Computed values

| Crystal | Symmetry | Case | Theory | Remark | Result |
|---|---|---|---|---|---|
| ScIn2Ga2N5 | No. 8 | - | MS1 | - | CBM effective mass 0.19 mₑ |
| Ti5NbCo6 | No. 71 | - | GGA-PBEsol | - | ΘD (elastic) 393.0 K |
| Ga2SiTe | I-42d | As substituting for Si, 1 in 8 | rev-vdW-DF2 | doubtful: it includes the strain energy of another functional's geometry | substitution energy E_sub -0.04 eV |
| BaSr5S3I6 | Cm | - | HSE06+D3 | - | mh* (harmonic average over directions) 0.766 mₑ; mixing enthalpy with respect to R-3m Sr2SI2 and R-3m Ba2SI2 3.956 meV atom⁻¹ |
| HgS(100) | No. 31 | 15.3 Å film | HSE | - | fraction of incident light absorbed by the unsupported film at 589 nm 2.193 %; fraction of incident light absorbed by the unsupported film at 193 nm 23.92 % |
| Nb5Se4 | No. 87 | Ca-on-Nb substitution (CaNb) (12-fold site), 1 in 15 | HSE | - | DOS near EF (about ±0.4 eV) 0.394 states/eV per atom |
| Ag9Cu(110) | No. 123 | 4.1 Å film | GGA-PBEsol | doubtful | DOS near EF (about ±0.2 eV) 0.246 states/eV per atom |
| L12 TiPt3 | No. 221 | Y-on-Pt substitution (YPt), 1 in 24 | r2SCAN+SOC | - | substitution energy E_sub 1.22 eV |